First-principles data

Task: estimate the optB86b-vdW on r²SCAN geometries result for vacancy-assisted Rh migration in AuAl2 (space group Fm-3m) (Al sublattice, paired with V_Al, rich limits at the elemental references or the onset of spontaneous vacancy formation, other compounds not considered) (remark: the same calculation in r2SCAN missed its lab check; diffusion in real samples may be far faster).
Answer: Au-rich activation energy for diffusion via equilibrium vacancies 1.83 eV and Al-rich activation energy for diffusion via equilibrium vacancies 2.49 eV